DFT results

| Formula | Symmetry | Theory | Result |
|---|---|---|---|
| diantimony trisulfide (Sb2S3) | C2/m | r²SCAN+rVV10 | electron density of states mass 0.34 m_e; effective density of conduction states at 300 K 5e+18 per cm³; distance to the next conduction band 0.41 eV; hole mass 0.96 m_e; hole density of states mass 1.6 m_e; effective density of valence states at 300 K 5.1e+19 per cm³ |
| C6H10Cl2N4 | P21/c | r²SCAN+rVV10 | electron density of states mass 3.4 m_e; effective density of conduction states at 300 K 1.6e+20 per cm³; distance to the next conduction band 0.00 eV; hole mass 2.9 m_e; hole density of states mass 3.0 m_e; effective density of valence states at 300 K 1.3e+20 per cm³ |
| TlMgUCl6 | P-31c | r²SCAN+U | electron density of states mass 5.8 m_e; effective density of conduction states at 300 K 3.5e+20 per cm³; distance to the next conduction band of its spin 0.00 eV; distance to the conduction bottom of the other spin 0.28 eV; hole density of states mass 34 m_e; effective density of valence states at 300 K 5e+21 per cm³ |
| niobium(V) oxynitride (NbON) | C2/m | r2SCAN | electron density of states mass 1.7 m_e; effective density of conduction states at 300 K 5.7e+19 per cm³; distance to the next conduction band 0.43 eV; hole mass 2.9 m_e; hole density of states mass 7.5 m_e; effective density of valence states at 300 K 5.2e+20 per cm³ |
| AgSbSiO5 | Pnna | r2SCAN | electron density of states mass 0.39 m_e; effective density of conduction states at 300 K 6.1e+18 per cm³; distance to the next conduction band 1.08 eV; hole mass 15 m_e; hole density of states mass 19 m_e; effective density of valence states at 300 K 2.1e+21 per cm³ |
| La5As2O10Cl | C2/m | r2SCAN | electron density of states mass 1.1 m_e; effective density of conduction states at 300 K 2.7e+19 per cm³; distance to the next conduction band 0.35 eV; hole mass 6.1 m_e; hole density of states mass 8.3 m_e; effective density of valence states at 300 K 6e+20 per cm³ |
| SrCuAtO6 | P312 | r2SCAN | electron density of states mass 12 m_e; effective density of conduction states at 300 K 9.8e+20 per cm³; distance to the next conduction band of its spin 0.04 eV; hole mass 13 m_e; hole density of states mass 17 m_e; effective density of valence states at 300 K 1.7e+21 per cm³ |
| Na5IBr4 | I4/mmm | r²SCAN+rVV10 | electron density of states mass 0.33 m_e; effective density of conduction states at 300 K 4.7e+18 per cm³; distance to the next conduction band 1.02 eV; hole mass 1.4 m_e; hole density of states mass 9.7 m_e; effective density of valence states at 300 K 7.6e+20 per cm³ |
| NdBi2O4I | P4/mmm | r2SCAN | electron density of states mass 0.27 m_e; effective density of conduction states at 300 K 3.4e+18 per cm³; distance to the next conduction band 1.65 eV; hole mass 0.85 m_e; hole density of states mass 3.3 m_e; effective density of valence states at 300 K 1.5e+20 per cm³ |
| Tl4USe5 | I4/m | r²SCAN+rVV10 | electron density of states mass 36 m_e; effective density of conduction states at 300 K 5.3e+21 per cm³; distance to the next conduction band 0.05 eV; hole mass 0.84 m_e; hole density of states mass 4.3 m_e; effective density of valence states at 300 K 2.3e+20 per cm³ |
| CsCdAuSe2 | Cmme | r²SCAN+rVV10 | electron density of states mass 0.43 m_e; effective density of conduction states at 300 K 7e+18 per cm³; distance to the next conduction band 0.34 eV; hole mass 0.79 m_e; hole density of states mass 1.2 m_e; effective density of valence states at 300 K 3.3e+19 per cm³ |
| C4H12O6P2 | P-1 | r²SCAN+rVV10 | electron density of states mass 1.2 m_e; effective density of conduction states at 300 K 3.2e+19 per cm³; distance to the next conduction band 0.89 eV; hole mass 3.3 m_e; hole density of states mass 3.1 m_e; effective density of valence states at 300 K 1.4e+20 per cm³ |
| NaCa2PuF8 | I4/mmm | r2SCAN | electron density of states mass 20 m_e; effective density of conduction states at 300 K 2.2e+21 per cm³; distance to the next conduction band of its spin 0.40 eV; distance to the conduction bottom of the other spin 1.53 eV; hole density of states mass 21 m_e; effective density of valence states at 300 K 2.4e+21 per cm³ |
| avogadrite (KBF4) | Pnma | r2SCAN | electron density of states mass 0.60 m_e; effective density of conduction states at 300 K 1.2e+19 per cm³; distance to the next conduction band 1.79 eV; hole mass 26 m_e; hole density of states mass 26 m_e; effective density of valence states at 300 K 3.3e+21 per cm³ |
| MgNiCo3O8 | R-3m | r²SCAN+U | electron density of states mass 1.6 m_e; effective density of conduction states at 300 K 5.2e+19 per cm³; distance to the next conduction band of its spin 0.17 eV; distance to the conduction bottom of the other spin 0.14 eV; hole mass 2.9 m_e; hole density of states mass 4.3 m_e |
| Na3Ca2UO6 | C2/m | r²SCAN+U | electron density of states mass 11 m_e; effective density of conduction states at 300 K 9.2e+20 per cm³; distance to the next conduction band of its spin 0.00 eV; distance to the conduction bottom of the other spin 0.09 eV; hole density of states mass 27 m_e; effective density of valence states at 300 K 3.6e+21 per cm³ |
| Sr4RhBr5 | C2/m | r²SCAN+rVV10 | electron density of states mass 1.8 m_e; effective density of conduction states at 300 K 6e+19 per cm³; distance to the next conduction band 0.61 eV; hole mass 0.87 m_e; hole density of states mass 3.3 m_e; effective density of valence states at 300 K 1.5e+20 per cm³ |
| Cu2Fe3Sb(PO4)6 | P1 | r²SCAN+U | electron density of states mass 7.3 m_e; effective density of conduction states at 300 K 4.9e+20 per cm³; distance to the next conduction band of its spin 1.80 eV; distance to the conduction bottom of the other spin 0.53 eV; hole mass 12 m_e; hole density of states mass 5.6 m_e |
| PbAcO2Cl | I4mm | r²SCAN+rVV10 | electron density of states mass 0.73 m_e; effective density of conduction states at 300 K 1.6e+19 per cm³; distance to the next conduction band 1.75 eV; hole mass 1.6 m_e; hole density of states mass 4.1 m_e; effective density of valence states at 300 K 2.1e+20 per cm³ |
| C10H6Cl6N2Zn | P-4b2 | r²SCAN+rVV10 | electron density of states mass 2.3 m_e; effective density of conduction states at 300 K 8.9e+19 per cm³; distance to the next conduction band 0.00 eV; hole mass 2.8 m_e; hole density of states mass 6.7 m_e; effective density of valence states at 300 K 4.3e+20 per cm³ |
| Zn2SeS | R3m | r2SCAN | electron density of states mass 0.17 m_e; effective density of conduction states at 300 K 1.7e+18 per cm³; distance to the next conduction band 1.23 eV; hole mass 0.62 m_e; hole density of states mass 1.4 m_e; effective density of valence states at 300 K 4.4e+19 per cm³ |
| K2MgSiSe4 | I-42m | r²SCAN+rVV10 | electron density of states mass 0.53 m_e; effective density of conduction states at 300 K 9.8e+18 per cm³; distance to the next conduction band 1.24 eV; hole mass 1.3 m_e; hole density of states mass 1.3 m_e; effective density of valence states at 300 K 3.9e+19 per cm³ |
| Rb4N2Cl3 | C2/c | r²SCAN+rVV10 | electron density of states mass 16 m_e; effective density of conduction states at 300 K 1.6e+21 per cm³; distance to the next conduction band of its spin 0.00 eV; distance to the conduction bottom of the other spin 0.13 eV; hole mass 29 m_e; hole density of states mass 9.7 m_e |
| aluminum(III) oxide (Al2O3) | P21/c | r2SCAN | electron density of states mass 0.40 m_e; effective density of conduction states at 300 K 6.4e+18 per cm³; distance to the next conduction band 2.45 eV; hole mass 3.8 m_e; hole density of states mass 5.0 m_e; effective density of valence states at 300 K 2.8e+20 per cm³ |